Computed values

Task: estimate the rev-vdW-DF2 result for a single Pb adatom on a WS₂ monolayer (remark: the same calculation in r2SCAN+rVV10 missed its lab check on barriers).
Answer: hopping diffusion barrier E_hop along the lowest-barrier direction 0.227 eV

Q: What does rev-vdW-DF2 give for Rh(CH2CHCH2)(CH2CHCH) adsorbed on Al/Rh-terminated RhAl(110) precovered with 11.9 Al per nm² (1.01 nm² cell)?
A: The smallest bond length between Rh of the adsorbate and Al of the surface is 2.42 Å, the smallest bond length between C of the adsorbate and Al of the surface is 2.00 Å, the longest Rh-C bond length in the adsorbate is 2.31 Å and the d_max(C-C) within the adsorbate is 1.50 Å.

Q: What does a mean-field microkinetic model on optB88-vdW//rev-vdW-DF2 (worse than guessing on published processes) give for a thermal ALD recipe for NiAl that doses Ni(CO)₄ and then AlH₃(N(CH₃)₃) onto the Al-terminated NiAl(100) substrate (doses: 10 Pa for 2 s then 100 Pa for 10 s, with 5 s purges) (remark: this model missed its lab check; growth from the precursor alone may be false; the model has no sink for the precursor's carbon, so any that stays limits growth; saturation is unsure, as dense layers rebuild the surface; unlimited, CVD-like growth from an endless supply of gas, off the film's composition, with solid C favoured; the co-reactant alone keeps depositing its own metal; the precursor alone deposits more if its residues can form a compound)?
A: The net growth per cycle (GPC) of Al at 200 °C is 280000 atoms/nm² and the net growth per cycle (GPC) of Ni at 200 °C is 28 atoms/nm².

Task: estimate the HSE06 on r²SCAN geometries result for In₂O₃ (cubic, Ia-3) with 6.25% Bi occupancy of the In sublattice (1.9×10²¹ cm⁻³) (neutral dopants periodically arranged on sites of symmetry -3 with 6-fold oxygen coordination, undoped lattice constants from r2SCAN, SOC omitted) (remark: not checked against measurements; another form is close in energy, and other methods may prefer it).
Answer: calculated doped-supercell band gap (filled to empty bands, sampled k-points) 2.118 eV

Q: What does optB88-vdW on rev-vdW-DF2 geometries give for an ordered monolayer of the thiol C11H22S (R-SH → RS* + H*, R = undec-10-enyl, H* on a surface anion) on clean rutile SnO₂(110) (4.66 molecules/nm², 2 per cell) (remark: this kind of calculation missed its lab check; sensitive to the slab's thickness; such changes were mostly too negative; may be far off, as the layer closes the slab's gap)?
A: The coating-induced work function change Δφ from the vacuum level shift under flat-band conditions is -2.37 eV.

Task: estimate the DFT-HSE06 result for a substitutional yttrium impurity at the titanium site neighboring a substitutional fluorine impurity at the oxygen site in anatase TiO₂ (No. 141) (charge +1, spin 1/2, about C2v symmetry, nucleus: Ti with 6 O at 1.82 to 2.14 Å, 2.14 Å from the atom with the most spin, mean of 2 alike) (remark: a lower, rearranged state exists).
Answer: isotropic part of the ⁴⁷Ti hyperfine tensor 2.77 MHz, axial component of the ⁴⁷Ti hyperfine tensor, (A∥ − a_iso)/2 -0.15 MHz, quadrupole coupling constant eQV_zz/h for titanium-47 29.0 MHz, EFG asymmetry (Vxx − Vyy)/Vzz 0.52, atomic spin population (Voronoi partitioning) -0.019 electrons and integrated s spin density inside the atomic PAW sphere -0.001 electrons

Q: What does PBEsol on r²SCAN geometries give for V migration by the vacancy mechanism in Zr (P63/mmc) (on Zr's site, paired with a vacancy of Zr) (remark: not checked against measurements)?
A: The Em in the (001) plane is 0.68 eV, the upper bound on the barrier to 3D long-range migration, Em is 0.77 eV, the energy of the highest solute–vacancy exchange transition state above the lowest-energy solute–vacancy pair is 0.68 eV and the Eb(solute–vacancy), with Eb > 0 for attraction is 0.03 eV.

Task: estimate the r²SCAN ΔSCF on r²SCAN+rVV10 geometries result for an Al atom (in CH3AlCl; bonded to C and Cl, and to 2 O of the surface) of the adsorbed product of the step O-H* + AlMe2Cl → O-AlMeCl* + CH4 on hydroxylated hexagonal La2O3(0001), with 10.0 OH per nm² (coverage 0.83 per nm²) (remark: its lab check passed, but had no case like this; one of several forms of this termination; the surface is metastable, as it has a lower form; its calibration, in a metal, may not carry over; the product may have lower forms; a little less sure, as it converged slowly).
Answer: Al 2p3/2 core ionization energy (relative to the vacuum level of the surface with no adsorbate, calibrated using one experimental peak) 77.19 eV

Task: estimate the TASK on r²SCAN geometries result for Zn₂SnO₄ (P₄₁₂₂) with 1.56% of the O atoms replaced by Cl (7.7×10²⁰ cm⁻³) (periodic array of neutral dopants, site beside 3 Zn and 1 Sn, at the undoped r2SCAN lattice, no spin-orbit coupling) (remark: the same calculation in HSE06 missed its lab check).
Answer: calculated doping-induced band gap change between the host-like band edges -0.010 eV

Task: estimate the DFT-r2SCAN result for diffusion of interstitial aluminum in alpha-quartz GeO₂ (path: the lowest for long-range travel, charge +1) (remark: not checked against measurements).
Answer: diffusion barrier at -1.5% volume change under isotropic (hydrostatic) strain 2.447 eV, diffusion barrier at +1.5% volume change under isotropic (hydrostatic) strain 2.676 eV, migration energy at -2% biaxial strain in the (001) plane 2.327 eV, migration energy at +2% biaxial strain in the (001) plane 2.808 eV, minimum hopping barrier among orientations at ε = -1% under uniaxial stress σ ∥ [100] 2.495 eV and minimum hopping barrier among orientations at ε = +1% under uniaxial stress σ ∥ [100] 2.577 eV

Task: estimate the r²SCAN+rVV10 on rev-vdW-DF2 geometries result for an ordered monolayer of the carboxylic acid C3H6O2 (R-COOH → RCOO* + ½ H2, R = ethyl) on bare (110)-oriented RuAl surface (remark: not checked against measurements; r2SCAN+rVV10's magnetism here may be an artefact; a small difference, which magnifies errors).
Answer: differential reaction energy per molecule from 3.19 to 3.99 molecules/nm² (negative = favorable) -1.4 eV and differential reaction energy per molecule from 3.99 to 5.32 molecules/nm² (negative = favorable) -1.7 eV

Task: estimate the DFT-HSE06 result for gallium on the hafnium site near the interface of a-HfO₂ on a-InGa₃Zn₂O₈ (site in the amorphous HfO₂ film, 1.9 Å off interface 1, CN = 6 (O)) (remark: one site in one model; a metastable level; involves a charge at which the stack's own anions bond to each other; not converged with the cell's size; this method missed its lab check).
Answer: +1/0 CTL referenced to the VBM of amorphous InGa₃Zn₂O₈ 2.19 eV, energy from the +1/0 transition level up to the amorphous InGa₃Zn₂O₈ CBM 0.67 eV, +1/0 CTL referenced to the VBM of amorphous HfO₂ 1.64 eV and energy from the +1/0 transition level up to the amorphous HfO₂ CBM 3.91 eV

Q: What does rev-vdW-DF2 give for SiH2Cl2 adsorbed on Si-terminated IrSi(011) (axes b < a < c) precovered with 4.4 PF3 per nm² (supercell area of 1.57 nm²)?
A: The Cl-Si bond length of the adsorbed species is 2.06 Å and the Si-H bond length of the adsorbed species is 1.48 Å.

Task: estimate the LDA on r²SCAN+rVV10 geometries result for a free-standing (100) film of 6 cation layers cut from polar orthorhombic (Pca21) Hf0.5Zr0.5O2 (polar axis c, Hf and Zr in alternate planes, 1×2 cell, bare, doped with 1 Ca for Hf and 1 O vacancy per 51 Å² cell, dopants in the outermost cation layer at the face with the lower vacuum level before doping) (remark: the same calculation in r2SCAN+rVV10 missed its lab check; the doped film is only metastable with the dopants in the middle; includes a rearrangement of a face with the dopants in the middle).
Answer: energy change on moving Ca from the film's middle to the site, negative if favorable -1.532 eV per Ca

Task: estimate the DFT-r2SCAN result for wurtzite AlN with Mg on 25% of the cation sites and Hf on 25% of the cation sites, with the dopants filling adjacent basal planes in turn (stress-free, Al24Mg12Hf12N48 cell, single domain) (remark: not checked against measurements).
Answer: stress-form piezoelectric constant (e33) 1.43 C/m2, stress-form piezoelectric constant (e31) -0.47 C/m2, stress-form piezoelectric constant (e15) -0.39 C/m2 and e31,f -1.15 C/m2

Task: estimate the RPBE ΔSCF on r²SCAN+rVV10 geometries result for a surface Cu atom (bonded to 8 Cu, and to N of the adsorbate; 0.1 Å above the adsorbate-free surface's top heavy atom; one of 2 alike) beside intact adsorbed NH2 on clean (100) surface of copper (at a coverage of 0.99/nm²).
Answer: Cu 2p3/2 binding energy (referenced to the Fermi level, calibrated to one measured line) 932.40 eV and Cu 2p3/2 binding energy shift relative to the substrate peak -0.41 eV

Q: What does binary-encounter-Bethe (BEB) theory on Hartree-Fock orbitals with an ωB97M-V threshold give for gaseous CoCp(CO)(NMe3) (name: carbonyl(cyclopentadienyl)(trimethylamine)cobalt) (remark: not checked against measurements; a ground state's spin is unsure)?
A: The kiz (Maxwellian, Te = 2 eV) is 1.5e-15 m³/s, the kiz (Maxwellian, Te = 3 eV) is 7.5e-15 m³/s, the kiz (Maxwellian, Te = 5 eV) is 3.6e-14 m³/s and the kiz (Maxwellian, Te = 10 eV) is 1.7e-13 m³/s.

Task: estimate the HSE06 ΔSCF on r²SCAN+rVV10 geometries result for an O atom (in O4Ru; bonded to Ru, and to C of the surface) of reacted RuO4 (turned into CH3O4Ru (with CH3 from the slab, on Si)) on α-cristobalite SiO2(101) with 4.9 Si-CH3 per nm² (coverage 0.61 per nm²) (remark: its lab check passed, but had no case like this; other products may be lower; less sure, as electrons probably drifted into a level that the hole pulls down).
Answer: O 1s core ionization energy (relative to the vacuum level of the surface with no adsorbate, calibrated using one experimental peak) 537.66 eV and O 1s binding energy shift relative to the substrate peak 0.91 eV

Task: estimate the r²SCAN+rVV10//rev-vdW-DF2 result for (CH3)2NNH2 adsorbed on Ru(0001) precovered with 1.3 PhEt per nm² (1.59 nm² cell, PhEt: ethylbenzene) (remark: the same calculation in rev-vdW-DF2 missed its lab check on clean surfaces; the clean surface's cell may differ in width).
Answer: shift in adsorption energy vs. the clean surface (positive if weaker) 0.42 eV

Q: What does DFT-HSE06 give for an added O atom (bonded to 1 Si at 1.62 Å and 2 Hf at 2.14 to 2.30 Å; 0.3 Å into the amorphous SiO2 from the interface) at interstitial O (charge -2; 0.3 Å into the amorphous SiO2 from the interface) in a stack of HfO₂ on SiO₂ (both amorphous) (remark: one small model of the interface; includes a wider rearrangement of the stack; atoms move off their sites)?
A: The IAO atomic charge of oxygen in the electronic ground state is -0.88 e.

Task: estimate the DFT-HSE06 result for a substitutional tin impurity at the gallium site neighboring a substitutional manganese impurity at the gallium site in GaN (total spin moment of 3 μB in the +2 charge state and 4 μB in the +1 charge state) (remark: the pair isn't bound at some charges).
Answer: mass-weighted lattice relaxation ΔQ between the +2 and +1 charge states 1.46 amu^½ Å and peak atomic displacement for the +2/+1 charge-state pair 0.14 Å

Q: What does r²SCAN+rVV10 on rev-vdW-DF2 geometries give for an ordered monolayer of the phosphonic acid C18H39O3P (R-PO(OH)2 → RPO3* + H2, R = octadecyl) on (111) face of bare aluminum (4.15 molecules/nm², 2 per cell) (remark: this kind of calculation missed its lab check; such changes were mostly too negative; a thicker slab binds a little more weakly)?
A: The work function change upon coating is -1.21 eV.

Q: What does PBEsol ΔSCF on r²SCAN+rVV10 geometries give for a C atom (in C5H5; bonded to H and 2 C; C-C 1.39 to 1.43 Å; one of 2 alike) of reacted NiCp2 (split into C5H5Ni (on N) and C5H5 (on Ti)) on TiN(100) (clean surface) (at a coverage of 0.86/nm²) (remark: its lab check passed, but had no case like this; other products may be lower)?
A: The C 1s binding energy (referenced to the Fermi level, calibrated to one measured line) is 283.88 eV.

Task: estimate the r²SCAN+rVV10 with HSE06 band edges + a hydrogenic model with r²SCAN's band mass result for a substitutional phosphorus impurity at the selenium site in ordered GeSe₀.₇₅S₀.₂₅ (No. 2) (chemically ordered alloy, 2i site, 3 Ge neighbors, mean bond length 2.56 Å) (remark: this method missed its lab check).
Answer: transition level ε(0/1-) measured from the VBM 0.04 eV and transition level ε(0/1-) measured down from the CBM 1.41 eV